First-principles data

compound  case  functional  remark  result
In₂O₃ in the amorphous phase  72 In atoms, pristine structure from quench run 6  DFT-r2SCAN  such values missed their lab check, which had only other elements; a learned potential made the glass  overall mean magnitude of the ¹¹⁵In NMR quadrupolar coupling C_Q 191 MHz; ¹¹⁵In QCC C_Q (mean magnitude over the 3 atoms with an oxygen coordination number of 4) 231 MHz; ¹¹⁵In QCC C_Q (mean magnitude over the 25 atoms with an oxygen coordination number of 5) 206 MHz; ¹¹⁵In QCC C_Q (mean magnitude over the 43 atoms with an oxygen coordination number of 6) 181 MHz
amorphous oxide with a metal composition of In:Ga:Zn = 1:3:6  7 In atoms, pristine structure from quench run 8  HSE06 on r²SCAN geometries  such values missed their lab check, which had only other elements; a learned potential made the glass  overall mean magnitude of the ¹¹⁵In NMR quadrupolar coupling C_Q 231 MHz; ¹¹⁵In QCC C_Q (mean magnitude over the 6 atoms with an oxygen coordination number of 5) 237 MHz
amorphous oxide with a metal composition of In:Ga:Zn = 4:1:1  48 In atoms, pristine structure from quench run 5  DFT-r2SCAN  such values missed their lab check, which had only other elements; a learned potential made the glass  overall mean magnitude of the ¹¹⁵In NMR quadrupolar coupling C_Q 204 MHz; ¹¹⁵In QCC C_Q (mean magnitude over the 20 atoms with an oxygen coordination number of 5) 240 MHz; ¹¹⁵In QCC C_Q (mean magnitude over the 28 atoms with an oxygen coordination number of 6) 178 MHz
amorphous oxide with a metal composition of In:Ga:Zn = 5:1:3  40 In atoms, pristine structure from quench run 5  DFT-r2SCAN  such values missed their lab check, which had only other elements; a learned potential made the glass  overall mean magnitude of the ¹¹⁵In NMR quadrupolar coupling C_Q 206 MHz; ¹¹⁵In QCC C_Q (mean magnitude over the 19 atoms with an oxygen coordination number of 5) 242 MHz; ¹¹⁵In QCC C_Q (mean magnitude over the 19 atoms with an oxygen coordination number of 6) 174 MHz
amorphous In-Zn oxide (In:Zn = 1:2)  24 In atoms, defect-free, quenched sample 3  HSE06 on r²SCAN geometries  such values missed their lab check, which had only other elements; a learned potential made the glass  overall mean magnitude of the ¹¹⁵In NMR quadrupolar coupling C_Q 190 MHz; ¹¹⁵In QCC C_Q (mean magnitude over the 9 atoms with an oxygen coordination number of 5) 215 MHz; ¹¹⁵In QCC C_Q (mean magnitude over the 14 atoms with an oxygen coordination number of 6) 178 MHz
amorphous In-Ga-O with In:Ga = 1:5  12 In atoms, pristine structure from quench run 3  HSE06 on r²SCAN geometries  such values missed their lab check, which had only other elements; a learned potential made the glass  overall mean magnitude of the ¹¹⁵In NMR quadrupolar coupling C_Q 220 MHz; ¹¹⁵In QCC C_Q (mean magnitude over the 5 atoms with an oxygen coordination number of 5) 224 MHz; ¹¹⁵In QCC C_Q (mean magnitude over the 7 atoms with an oxygen coordination number of 6) 217 MHz